Computed values

a-InGaZnO4 at a low density of 5.53 g/cm³, In atom (bonded to 4 O; 3.66 Å from the defect) at interstitial H (charge +1; as a hydroxyl; nearest metals Zn at 2.4 Å, Zn at 2.5 Å, Zn at 2.7 Å, In at 3.1 Å and Ga at 3.4 Å) | DFT-r2SCAN (remark: such values missed their lab check, which had only other elements; a learned potential made the glass; includes a lasting rearrangement of the glass) | quadrupole coupling C_Q of ¹¹⁵In -251 MHz | field-gradient asymmetry η 0.47